compound  space group  system  method  remark  substitutional energy [eV]
RhZr$_{4}$Ge  I422, no. 97  Sn substitutional on Ge, 1/4 substitution  rev-vdW-DF2  doubtful: it includes the strain energy of another functional's geometry  1.33
NiSeS  P2$_{1}$3, no. 198  Pd substitutional on Ni, 1/8 substitution  r2SCAN+rVV10  -  0.18
CsCl-type InRh  Pm$\bar{3}$m, no. 221  Si substitutional on In, 1/16 substitution  DFT (r2SCAN)  -  0.21
Zr$_{3}$CAs  Cmcm, no. 63  Si substitutional on As, 1/6 substitution  PET-OMat-S (machine-learned potential)  -  0.78
UAsTe  P4/nmm  P substituting for Te, 1 in 8  PET-OMat-S (machine-learned potential)  -  0.26
NiAs-type AlAs  P6$_{3}$/mmc, no. 194  Re substitutional on Al, 1/36 substitution  DFT (PBEsol)  doubtful  1.72
Ba$_{3}$PAs  Cmmm, no. 65  Se substitutional on As (4-fold site), 1/6 substitution  r2SCAN+D3(BJ)-ATM  doubtful  -1.17
Ni$_{3}$IrZr$_{2}$Si$_{4}$  P$\bar{4}$m2, no. 115  Ta substitutional on Zr, 1/8 substitution  vdW-DF-cx  doubtful: it includes the strain energy of another functional's geometry  1.92
Ge$_{6}$Si$_{5}$C  Pm, no. 6  Al substitutional on Si (site 2 of 5), 1/10 substitution  hybrid DFT (HSE06)  -  0.91
Cu$_{4}$BaP$_{2}$  C2/m, no. 12  Se substitutional on P, 1/10 substitution  hybrid DFT (HSE06)  doubtful: it includes the strain energy of another functional's geometry  -0.72
Sc$_{7}$Y  Fm$\bar{3}$m, no. 225  Zr substitutional on Y, 1/4 substitution  r2SCAN+SOC  -  -0.27
BiRhF6  R-3  Pt substituting for Rh, 1 in 4  DFT (r2SCAN)  -  2.24
Al$_{2}$CuCo$_{2}$  R$\bar{3}$m, no. 166  Pt substitutional on Co, 1/14 substitution  r2SCAN+rVV10  -  -1.22
PbPdLa  P31m, no. 157  In substitutional on Pb, 1/9 substitution  vdW-DF2  doubtful: it includes the strain energy of another functional's geometry  -0.19
Sn$_{4}$ZrS$_{6}$Se$_{4}$  P3m1, no. 156  N substitutional on S (site 4 of 6), 1/18 substitution  rVV10  -  2.96
Cd$_{3}$Pb$_{3}$S$_{4}$Se$_{2}$  Cm, no. 8  Al substitutional on Cd (next to 4 S), 1/9 substitution  hybrid DFT (HSE06)  doubtful: it includes the strain energy of another functional's geometry  -0.39